Simulation summary

The reaction Zn-O + CH3OH → Zn-OCH3 + H-O of one molecule with one Zn-O bond in amorphous InGaZnO4 (at one 1.99 Å bond picked as typical, with the attacked Zn bonded to 5 O, and the leaving O to 3 Zn and 1 Ga at angles of 101°, 105° and 132° to the bond) was studied in r2SCAN+rVV10 (remark: this method missed its lab check on reaction energies; a learned potential made the glass; other bonds change too; the search is unsure in glasses with a metal), where its free energy of reaction (each gas at 1 bar, 25 °C) equals 3.03 eV, its free energy of reaction (each gas at 1 bar, 400 °C) equals 3.74 eV and its free energy of reaction (each gas at 1 bar, 900 °C) equals 4.65 eV.